DFT results

compound, space group, method, calculated density [g cm⁻³], mean nearest-neighbor separation [Å], average distance from Ir to its 12 nearest neighbors [Å], average distance from Ni to its 12 nearest neighbors [Å]
CoNiIr2, "P4/mmm, tetragonal", r2SCAN, 16.32, 2.601, 2.625, 2.625